r²SCAN run on an extra Ni atom in amorphous SiOₓ with x = 1.75, Fermi level at mid-gap (remark: not checked against measurements; the glass is a bond-switching model) finished: charge state with the lowest formation energy = 0.00 e